First-principles data

harmonic transition-state theory on rev-vdW-DF2 gives CH3CH2OH(ads) → CH3CHOH(ads) + H(ads) on Rh(111) at a CH2CHCH2 precoverage of 3.0 nm⁻² (surface cell area 1.01 nm²) (remark: this method missed its lab check on clean surfaces' barriers) a log10 of the forward rate constant in s⁻¹ (200 °C) of 5.5, a log10 of the forward rate constant in s⁻¹ (300 °C) of 6.6, a log10 of the forward rate constant in s⁻¹ (400 °C) of 7.4 and a log10 of the backward rate constant in s⁻¹ (300 °C, per site at unit coverages) of 8.1.
harmonic transition-state theory on RPBE//rev-vdW-DF2 predicts that the reaction MoCp2Cl2* → MoCp2Cl* + Cl* on Mo(110) precovered with 9.1 NH per nm² (surface cell area 1.75 nm²) (remark: the layer rearranges into a higher form than its reference, and a lower one may exist; an adsorbed state may be short-lived; the layer has a lower arrangement that the search missed; may be too fast, as any rise to the separated fragments isn't counted; the reactant is unbound in this method, so this means little) has a log10 of the forward rate constant in s⁻¹ (200 °C) of 11.8, a log10 of the forward rate constant in s⁻¹ (300 °C) of 12.0 and a log10 of the forward rate constant in s⁻¹ (400 °C) of 12.2.
harmonic transition-state theory on rev-vdW-DF2 predicts that Al(N(CH3)2)Cl(ads) → Al(N(CH3)2)(ads) + Cl(ads) on D0₂₃ ZrAl3(110) (Al-terminated) (remark: this method missed its lab check on barriers) has a log10 of the forward rate constant in s⁻¹ (200 °C) of 6.4, a log10 of the forward rate constant in s⁻¹ (300 °C) of 7.5, a log10 of the forward rate constant in s⁻¹ (400 °C) of 8.3 and a log10 of the backward rate constant in s⁻¹ (300 °C, per site at unit coverages) of 11.4.
harmonic transition-state theory on optB88-vdW//rev-vdW-DF2 predicts that N2O(ads) → NO(ads) + N(ads) on Ir(111) at a CO precoverage of 7.8 nm⁻² (surface cell area 1.03 nm²) (remark: the same calculation in rev-vdW-DF2 missed its lab check on clean surfaces' barriers; the layer rearranges into a higher form than its reference, and a lower one may exist; the barrier may be too high, as the path starts above the reactants' lowest state) has a log10 of the forward rate constant in s⁻¹ (200 °C) of 6.9, a log10 of the forward rate constant in s⁻¹ (300 °C) of 8.1 and a log10 of the forward rate constant in s⁻¹ (400 °C) of 8.8.
harmonic transition-state theory on RPBE//rev-vdW-DF2 gives the reaction CoH(PF3)4* → Co(PF3)4* + H* on Co/Si-terminated CoSi(100) precovered with 2.6 N(CH3)2 per nm² (1.56 nm² cell) (remark: it may split as it lands; may be too fast, as any rise to the separated fragments isn't counted; the reactant is unbound in this method, so this means little) a log10 of the forward rate constant in s⁻¹ (200 °C) of -1.1, a log10 of the forward rate constant in s⁻¹ (300 °C) of 1.3 and a log10 of the forward rate constant in s⁻¹ (400 °C) of 3.1.
harmonic transition-state theory on RPBE//rev-vdW-DF2 gives the reaction AlH(EtCp)* → AlH* + (EtCp)* on Al-terminated NiAl(100) (remark: an adsorbate's ring lies on the surface, and has nearly left its metal; the barrier may be far too high, as the path may not begin at the reactant's lowest pose; no saddle, as the path falls straight to the products) a log10 of the forward rate constant in s⁻¹ (200 °C) of 8.4, a log10 of the forward rate constant in s⁻¹ (300 °C) of 9.4 and a log10 of the forward rate constant in s⁻¹ (400 °C) of 10.0.
harmonic transition-state theory on RPBE//rev-vdW-DF2 gives the reaction Ru(CH2CHCH2)2(cod)* → Ru(CH2CHCH2)(CH2CHCH)(cod)* + H* on Ru(0001) precovered with 7.5 O per nm² (1.59 nm² cell, cod: 1,5-cyclooctadiene) (remark: may be too fast, as any rise to the separated fragments isn't counted; the reactant is unbound in this method, so this means little) a log10 of the forward rate constant in s⁻¹ (200 °C) of 5.7, a log10 of the forward rate constant in s⁻¹ (300 °C) of 6.9 and a log10 of the forward rate constant in s⁻¹ (400 °C) of 7.8.
harmonic transition-state theory on optB88-vdW//rev-vdW-DF2 predicts that the reaction SiBrI* → SiBr* + I* on Si-terminated C54-TiSi2(111) (remark: the same calculation in rev-vdW-DF2 missed its lab check on barriers; no saddle, as the path falls straight to the products) has a log10 of the forward rate constant in s⁻¹ (200 °C) of 10.1, a log10 of the forward rate constant in s⁻¹ (300 °C) of 10.5, a log10 of the forward rate constant in s⁻¹ (400 °C) of 10.8 and a log10 of the backward rate constant in s⁻¹ (300 °C, per site at unit coverages) of 10.1.
harmonic transition-state theory on RPBE//rev-vdW-DF2 predicts that the surface step MoF5* + Si* → MoF4* + SiF* on the Mo/Si-terminated (110) surface of tetragonal MoSi2 (remark: a much lower path may exist) has a log10 of the forward rate constant in s⁻¹ (200 °C, per site at unit coverages) of -0.9, a log10 of the forward rate constant in s⁻¹ (300 °C, per site at unit coverages) of 1.6, a log10 of the forward rate constant in s⁻¹ (400 °C, per site at unit coverages) of 3.3 and a log10 of the backward rate constant in s⁻¹ (300 °C, per site at unit coverages) of -6.8.
harmonic transition-state theory on optB88-vdW//rev-vdW-DF2 predicts that the elementary step cyclo[CH2CH2CH2CH2CH2CH2CH2CH]* → cyclo[CH2CH2CH2CH2CH2CH2CHCH]* + H* on the Pt(111) surface (remark: the same calculation in rev-vdW-DF2 missed its lab check on barriers) has a log10 of the forward rate constant in s⁻¹ (200 °C) of 7.0, a log10 of the forward rate constant in s⁻¹ (300 °C) of 8.1, a log10 of the forward rate constant in s⁻¹ (400 °C) of 8.9 and a log10 of the backward rate constant in s⁻¹ (300 °C, per site at unit coverages) of 4.5.
harmonic transition-state theory on optB88-vdW//rev-vdW-DF2 gives the elementary step SiH3Cl(ads) → SiH3(ads) + Cl(ads) on CO-precovered (5.7 nm⁻²) δ-Ni2Si(100) with Ni termination, indexed in the b < a < c setting (surface cell area 1.05 nm²) (remark: the same calculation in rev-vdW-DF2 missed its lab check on clean surfaces' barriers; the layer rearranges into a higher form than its reference, and a lower one may exist; it may split as it lands; the barrier may be too high, as the path starts above the reactants' lowest state; no saddle was found on the path) a log10 of the forward rate constant in s⁻¹ (200 °C) of 3.7, a log10 of the forward rate constant in s⁻¹ (300 °C) of 5.5 and a log10 of the forward rate constant in s⁻¹ (400 °C) of 6.7.
harmonic transition-state theory on rev-vdW-DF2 predicts that the reaction Al(acac)I* → Al(acac)* + I* on Al/Cu-terminated η2-CuAl(001) (axes b < c < a) (acac: acetylacetonate) (remark: this method missed its lab check on barriers) has a log10 of the forward rate constant in s⁻¹ (200 °C) of 8.2, a log10 of the forward rate constant in s⁻¹ (300 °C) of 9.0, a log10 of the forward rate constant in s⁻¹ (400 °C) of 9.5 and a log10 of the backward rate constant in s⁻¹ (300 °C, per site at unit coverages) of 11.5.
harmonic transition-state theory on RPBE//rev-vdW-DF2 gives the reaction HfCp2(NH)Cl2* → HfCp2Cl2* + NH* on Hf/N-terminated HfN(100) (remark: only an estimate, as no saddle converged) a log10 of the forward rate constant in s⁻¹ (200 °C) of -12.4, a log10 of the forward rate constant in s⁻¹ (300 °C) of -7.8, a log10 of the forward rate constant in s⁻¹ (400 °C) of -4.6 and a log10 of the backward rate constant in s⁻¹ (300 °C, per site at unit coverages) of -3.0.
harmonic transition-state theory on RPBE//rev-vdW-DF2 gives the reaction CpH* → (Cp)* + H* on Al/Ru-terminated RuAl(110) a log10 of the forward rate constant in s⁻¹ (200 °C) of 7.8, a log10 of the forward rate constant in s⁻¹ (300 °C) of 8.7, a log10 of the forward rate constant in s⁻¹ (400 °C) of 9.4, a log10 of the backward rate constant in s⁻¹ (300 °C, per site at unit coverages) of 5.4 and a log10 of the reaction probability per collision from the gas (300 °C) of -2.4.
harmonic transition-state theory on RPBE//rev-vdW-DF2 predicts that SiHCH3(a) → CH3(a) + SiH(a), CoSi2(110), Co/Si termination has a log10 of the forward rate constant in s⁻¹ (200 °C) of 2.0, a log10 of the forward rate constant in s⁻¹ (300 °C) of 3.9, a log10 of the forward rate constant in s⁻¹ (400 °C) of 5.2 and a log10 of the backward rate constant in s⁻¹ (300 °C, per site at unit coverages) of 4.2.
harmonic transition-state theory on optB88-vdW//rev-vdW-DF2 predicts that the reaction Ni(CH2CHCH)* → Ni* + CH2CHCH* on Ni/Si-terminated NiSi(010) (axes b < a < c) (remark: the same calculation in rev-vdW-DF2 missed its lab check on barriers) has a log10 of the forward rate constant in s⁻¹ (200 °C) of 4.8, a log10 of the forward rate constant in s⁻¹ (300 °C) of 6.2, a log10 of the forward rate constant in s⁻¹ (400 °C) of 7.2 and a log10 of the backward rate constant in s⁻¹ (300 °C, per site at unit coverages) of 5.7.
harmonic transition-state theory on RPBE//rev-vdW-DF2 gives the reaction Sc(cyclo[CCHCHCHCH])(Me-amd)(Cp)* → Sc(Me-amd)(Cp)* + cyclo[CCHCHCHCH]* on Al/Sc-terminated Al3Sc(111) (Me-amd: N,N'-dimethylacetamidinate) (remark: an adsorbate's ring lies on the surface, and has nearly left its metal) a log10 of the forward rate constant in s⁻¹ (200 °C) of 7.1, a log10 of the forward rate constant in s⁻¹ (300 °C) of 8.0 and a log10 of the forward rate constant in s⁻¹ (400 °C) of 8.6.
harmonic transition-state theory on RPBE//rev-vdW-DF2 gives transfer of the Cp ring from adsorbed Al(CH3CH(CH2)CH3)2(Cp) to the Al-terminated Ni2Al3(10-11) surface, leaving Al(CH3CH(CH2)CH3)2* (remark: an adsorbate's ring lies on the surface, and has nearly left its metal) a log10 of the forward rate constant in s⁻¹ (200 °C) of 11.9, a log10 of the forward rate constant in s⁻¹ (300 °C) of 12.1 and a log10 of the forward rate constant in s⁻¹ (400 °C) of 12.2.
harmonic transition-state theory on rev-vdW-DF2 gives the elementary step TaI5(ads) + H(ads) → TaI4(ads) + HI(ads) on Si-terminated TaSi2(10-12) at a precoverage of 13.8 H nm⁻² (surface cell area 1.53 nm²) (remark: this method missed its lab check on clean surfaces' barriers; the surface itself rearranges; the layer rearranges into a higher form than its reference, and a lower one may exist; only an estimate, as no saddle converged; may be too fast, as any rise to the separated fragments isn't counted) a log10 of the forward rate constant in s⁻¹ (200 °C, per site at unit coverages) of -6.8, a log10 of the forward rate constant in s⁻¹ (300 °C, per site at unit coverages) of -3.4 and a log10 of the forward rate constant in s⁻¹ (400 °C, per site at unit coverages) of -1.0.
harmonic transition-state theory on r2SCAN+rVV10//rev-vdW-DF2 predicts that the reaction Hf(N(CH3)2)3(Cp)* → Hf(cyclo[CCHCHCHCH])(N(CH3)2)3* + H* on Si-terminated HfSi(210) (axes b < c < a) (remark: the same calculation in rev-vdW-DF2 missed its lab check on barriers) has a log10 of the forward rate constant in s⁻¹ (200 °C) of 6.1, a log10 of the forward rate constant in s⁻¹ (300 °C) of 7.3, a log10 of the forward rate constant in s⁻¹ (400 °C) of 8.1 and a log10 of the reaction probability per collision from the gas (300 °C) of 0.0.